Q: What does DFT-PBEsol give for epsilon-hafnium dihydride?
A: The product of λ and the phonons' mean square energy is 796 meV² and the logarithmic mean energy of the phonons that couple is 16.4 meV.

Task: estimate the DFT-PBEsol result for hexagonal tungsten carbide.
Answer: product of λ and the phonons' mean square energy 515 meV² and logarithmic mean energy of the phonons that couple 41.9 meV

Task: estimate the DFT-PBEsol result for Mg3Pt2Hg (P4/mmm).
Answer: product of λ and the phonons' mean square energy 63 meV² and logarithmic mean energy of the phonons that couple 9.6 meV

Q: What does DFT-PBEsol give for Pt$_3$YGe (P4mm, #99)?
A: The product of λ and the phonons' mean square energy is 70 meV² and the logarithmic mean energy of the phonons that couple is 11.5 meV.

Task: estimate the DFT-PBEsol result for InBa (Cmcm, #63).
Answer: product of λ and the phonons' mean square energy 20 meV² and logarithmic mean energy of the phonons that couple 7.8 meV

Task: estimate the DFT-PBEsol result for Zr$_2$Ge (I4/mcm, #140).
Answer: product of λ and the phonons' mean square energy 94 meV², logarithmic mean energy of the phonons that couple 18.9 meV and thermodynamic critical field at 0 K 0 mT

Q: What does DFT-PBEsol give for fluorite-type In$_2$Pt?
A: The product of λ and the phonons' mean square energy is 52 meV² and the logarithmic mean energy of the phonons that couple is 10.2 meV.

Task: estimate the DFT-PBEsol result for fluorite-type rhodium dihydride.
Answer: product of λ and the phonons' mean square energy 1529 meV² and logarithmic mean energy of the phonons that couple 29.5 meV

Task: estimate the DFT-PBEsol result for MnP-type zirconium monotelluride.
Answer: product of λ and the phonons' mean square energy 85 meV² and logarithmic mean energy of the phonons that couple 14.3 meV

Q: What does DFT-PBEsol give for RuMg$_2$Lu$_2$ (I4/mmm, #139)?
A: The product of λ and the phonons' mean square energy is 78 meV² and the logarithmic mean energy of the phonons that couple is 15.0 meV.